Computed values

1. silanol-terminated SiO2 (α-cristobalite, (101) face) with 4.9 single ≡Si–OH sites per nm², surface O atom (bonded to H and Si, and to Hf of the adsorbate; level with the adsorbate-free surface's top heavy atom) beside the adsorbed product of the step Hf-O-H* + SiCl4 → Hf-O-SiCl3* + HCl (earlier: HfCl4 binds at O-H and loses Cl as HCl, then H2O replaces the grafted group's Cl with OH, releasing HCl (three times)), adsorption density 0.61 nm⁻²: r2SCAN ΔSCF on r2SCAN+rVV10 geometries (remark: its lab check passed, but had no case like this; the product may have lower forms) O 1s binding energy (referenced to the vacuum level of the adsorbate-free surface, calibrated to one measured line) 539.77 eV, O 1s relative binding energy (substrate line set to zero) 1.79 eV, initial-state O 1s chemical shift referenced to the substrate signal 1.50 eV, final-state term of ΔEB(O 1s) relative to the substrate peak 0.29 eV